DFT results

When a Ga dangling bond back-bonded to three N atoms near the SiO₂/GaN(11̄00) interface (0.7 Å into the GaN from interface 2, total charge 0, reaction: Ga• + HF → Ga-F + H) is calculated with DFT-r2SCAN (remark: one path at one site in one model; an end point may not be fully relaxed; more than one step, with one saddle converged; not checked against measurements), the transition-state energy, E_TS, with the bare neutral dangling bond and HF in the gas phase as the energy zero is 1.30 eV.